Calculated properties

crystal; space group; system; method; remark; result
Mg2CuAl; -; (0001)-oriented film, around 13 Å in thickness, indices relative to the ordered structure's axes; HSE06 hybrid DFT; -; calculated band gap 0.00 eV
Y5AsSb4 (100); I4/mmm, #139; film thickness 8.6 Å; HSE06 hybrid DFT; -; calculated band gap 0.00 eV
Ti2Ni2Sn (100); P42/mnm, #136; film thickness 13.5 Å; r2SCAN meta-GGA; -; density of states within about 0.2 eV of the Fermi level 0.654 states/eV per atom
Ti5Nb5Si6; Cm, #8; neutral silicon vacancy (site 2 of 4), simulation box of 48 atoms; MGGAC; -; density of states within about 0.4 eV of the Fermi level 0.688 states/eV per atom
YCuC; P42/mmc, #131; -; HSE06 hybrid DFT; -; density of states within about 0.4 eV of the Fermi level 0.154 states/eV per atom
α-PbBiVO5; -; neutral vanadium vacancy, simulation box of 32 atoms; r2SCAN meta-GGA; -; "calculated widest gap near the Fermi level 0.767 eV; calculated gap between filled and empty levels 0.767 eV"
ScPdAu4; -; (010)-oriented film, thickness ≈ 9 Å, indices referred to the ordered cell, Zn substituted for the outermost Au; DFT (PBEsol); -; "mean distance to the nearest neighbour 2.692 Å; height between the outermost atoms 6.991 Å; distance from a replaced site to the nearest atom of the rest of the film 2.650 Å"
Sr3YZn4 (110); P4/mmm, #123; film thickness 13.2 Å; r2SCAN+D3(BJ)-ATM; -; work function 2.96 eV
Nb2MoCrN4; Pm; -; r2SCAN meta-GGA; -; "density of states within about 0.4 eV of the Fermi level 0.280 states/eV per atom; largest spin moment on one atom 2.387 μB"
Cs2SiH6; P-3m1, #164; -; HSE06 hybrid DFT; -; calculated band gap 3.20 eV
GdCo2B2; -; (101)-oriented film, around 10 angstroms thick, outermost cobalt swapped out for iron; r2SCAN meta-GGA; -; net magnetic moment 1.59 μB per atom
RbLiZnO2; C2/m, #12; -; HSE03; -; "calculated smallest direct gap 3.577 eV; hole mass (harmonic mean over directions) 1.538 m_e"
Sc4Zn3Al; R-3m; (11-20) surface, 4.7 Å film; HSE12; -; calculated band gap 0.00 eV
Y2RuCo; P4/mmm, #123; nickel substituting for cobalt, 1-in-8 replacement; DFT (PBEsol); -; substitution energy -0.67 eV
BiSb3P4S4; P1, #1; -; rVV10; doubtful; mean electron effective mass 0.31 electron masses
Ni3GaTe2; -; 2D sheet; r2SCAN+SOC; -; density of states within about 0.4 eV of the Fermi level 0.587 states/eV per atom